Simulation summary

compound	case	method	remark	result
($\bar{1}$11) facet of monoclinic HfO$_{2}$ bearing 2.3 terminal and 6.9 bridging chlorine atoms per square nanometer	MoO2Cl2 adsorbed, 1.31 nm² cell	r²SCAN+rVV10	not checked against measurements; includes the strain of a crowded layer	molecular adsorption energy (negative if bound) -0.47 eV
O-precovered Ru(0001) (θ = 0.25 ML, hcp hollows, 2×2 structure)	reaction MoCl5 → MoCl4* + Cl* at a full inhibitor layer of aniline (bound by aniline → C6H6N* + ½ H2; 4.0 per nm²), less one molecule per cell,, 1.76 nm² cell, gas at 10 Pa	transition-state theory on r²SCAN+rVV10	not checked against measurements; with estimated vibrations	Arrhenius activation energy of the reaction from the adsorbed state (400 °C) 0.97 eV; log10 of the prefactor of the reaction from the adsorbed state in s⁻¹ (400 °C) 13.2; log10 of the rate constant of the reaction from the adsorbed state in s⁻¹ (400 °C) 6.0; log10 of the reverse rate constant in s⁻¹ (400 °C) 12.2; log10 of the forward rate per site in s⁻¹, ignoring the reverse reaction (400 °C) 4.1
bare W(110)	reaction Hf(MeCp)2Me(OMe) → Hf(MeCp)2(OMe)* + Me* (Hf(MeCp)2Me(OMe) = methoxo(methyl)bis(methylcyclopentadienyl)hafnium) at a full inhibitor layer of aniline (bound by aniline → C6H6N* + ½ H2; 2.7 per nm²), less one molecule per cell,, 1.48 nm² cell	r²SCAN+rVV10	an unconfirmed saddle	reacting Hf-C distance at the transition state 3.54 Å; reacting Hf-W distance at the transition state 4.80 Å; reacting C-W distance at the transition state 2.13 Å
(101) surface of α-cristobalite SiO$_{2}$ at a coverage of 4.9 OCH$_{3}$ nm⁻²	reaction Mo(CO)6 → Mo(CO)5* + CO, 1.63 nm² cell	ωB97M-V//r²SCAN+rVV10	r2SCAN+rVV10 missed its lab check on barriers; a lower, reacted state exists	activation barrier (from the adsorbed state) 1.27 eV
pristine (100) surface of TiN	reaction Mo(CO)6 → Mo(CO)5* + CO* at a full inhibitor layer of pyrrole (bound by pyrrole → C4H4N* + ½ H2; 3.9 per nm²), 1.78 nm² cell, gas at 10 Pa	transition-state theory on optB88-vdW//r²SCAN+rVV10	not checked against measurements; from a constrained structure, not a true saddle; the inhibitors move aside, over an unknown barrier; with estimated vibrations	log10 of the rate constant of the reaction from the adsorbed state in s⁻¹ (250 °C) -8.9
clean Cu(100) surface	reaction Ru(EtCp)2 → C14H17Ru* + H* (by C-H scission; Ru(EtCp)2 = bis(ethylcyclopentadienyl)ruthenium) at a full inhibitor layer of (dimethylamino)trimethylsilane (bound by SiMe3(NMe2) → SiC5H14N* + ½ H2; 2.0 per nm²), 1.01 nm² cell	rev-vdW-DF2//r²SCAN+rVV10	not checked against measurements	transition-state energy (relative to the separated reactants) 1.46 eV; shift of the transition-state energy by the inhibitor (inhibited less uninhibited surface, each at its best site) 1.17 eV; reaction energy (from the separated reactants to the adsorbed products) 1.01 eV